DFT results

Compound & Space group & Theory & Formation energy per atom [eV/atom] \\
\hline
ordered Sn$_{0.25}$Ge$_{0.5}$Si$_{0.25}$O$_2$ & P$\bar{1}$, No. 2 & PBEsol+D3 & -1.94 \\